Calculated properties

a-InGaZnO$_{4}$ model prepared by cooling at 270 K/ps, O atom (bonded to 2 In and 1 Zn; 3.51 Å from the defect) at interstitial H (charge -1; as a hydroxyl; nearest metals In at 2.7 Å, In at 2.8 Å, Ga at 3.2 Å, In at 3.5 Å and Zn at 3.5 Å)
functional: LAK on r2SCAN geometries
remark: such values missed their lab check; a learned potential made the glass; it may ionize in a larger cell; metals trap two of the electrons, and in HSE06 such forms are almost never as stable as charge +1
quadrupole coupling C_Q of ¹⁷O: 5.18 MHz

CH$_{3}$-terminated amorphous SiO$_{2}$ (4.1 Si-CH$_{3}$ nm⁻²), N atom (in a molecule with no bond to the surface; bonded to 2 C and Hf; one of 4 alike) of intact adsorbed Hf(NEtMe)4, surface concentration Γ = 0.69 nm⁻²
functional: HSE06 ΔSCF on r2SCAN+rVV10 geometries
remark: its lab check passed, but had no case like this; one small patch, and a learned potential made the glass
core-level N 1s binding energy (from the vacuum level of the adsorbate-free surface, calibrated to one measured line): 402.13 eV